DFT results

IrIn6 [P4/mmm]
functional: DFT (r2SCAN)
reflectance at 450 nm: 72 %
reflectance at 550 nm: 74 %
reflectance at 633 nm: 76 %
reflectance at 650 nm: 76 %

NdGa2 [P6/mmm]
functional: DFT (r2SCAN)
D(E_F): 0.40 per eV per atom